First-principles data

r2SCAN+SOC run on SrV2O6 [Pnma], holes (remark: The holes are so heavy that they may hop rather than move in bands, which the calculation assumes) finished: maximum power factor divided by relaxation time at 300 K = 8.6 ×10¹⁰ W/(m K² s), maximum power factor divided by relaxation time at 600 K = 13 ×10¹⁰ W/(m K² s), maximum power factor divided by relaxation time at 900 K = 15 ×10¹⁰ W/(m K² s)